| Formula | Symmetry | Case | Theory | Molecular NH3 adsorption energy (DFT, r2SCAN) [eV] |
|---|---|---|---|---|
| HfMoSi (210) | Pnma | - | DFT (r2SCAN) | -1.25 |
| Al11Mg17Sn (110) | Cm | - | DFT (r2SCAN) | -0.91 |
| Cu2GaInO4 (10-10) | P-3m1 | - | DFT (r2SCAN) | -1.03 |
| C3Sc2Ta2 (31-1) | C2/m | - | DFT (r2SCAN) | -0.86 |
| Ge4Tm2V3 (100) | P21/c | - | DFT (r2SCAN) | -1.22 |
| Ge3Sc5 (0001) | P63/mcm | - | DFT (r2SCAN) | -1.18 |
| Eu3Ge5 | P-62m | (10-10) surface | DFT (r2SCAN) | -1.00 |
| OZr3 (0001) | P6322 | - | DFT (r2SCAN) | -1.05 |
| Al4NiSr (010) | Cmcm | - | DFT (r2SCAN) | -0.80 |
| AlInZr (116) | I41/amd | - | DFT (r2SCAN) | -1.14 |
| Ge2HfZn (112) | P4/nmm | - | DFT (r2SCAN) | -1.32 |
| BCoPr (100) | P4/nmm | - | DFT (r2SCAN) | -0.98 |
| monoclinic C5Nb6 (131) | C2/m | - | DFT (r2SCAN) | -1.01 |
| Ba2AlGe2 | C2/m | (001) surface | DFT (r2SCAN) | -0.59 |
| HgPb3 | P4/mmm | (110) surface | DFT (r2SCAN) | -0.19 |
| CuGe2Pr (131) | Cmcm | - | DFT (r2SCAN) | -0.90 |
| CuMnS4Ti (001) | Imma | - | DFT (r2SCAN) | -1.10 |
| Sc3InS | Pnma | (201) surface | DFT (r2SCAN) | -1.31 |
| Sr6Cd5 | I4/mmm | (001) surface | DFT (r2SCAN) | -0.62 |
| AsGaSr (11-20) | P3m1 | - | DFT (r2SCAN) | -0.80 |
| As3GeHf2 (001) | P-4m2 | - | DFT (r2SCAN) | -0.76 |
| AgAsS (101) | Pnma | - | DFT (r2SCAN) | -0.94 |
| Nd3SbSe2 (010) | Immm | - | DFT (r2SCAN) | -0.88 |
| Sc3Ge7 | Cmmm | (010) surface | DFT (r2SCAN) | -0.96 |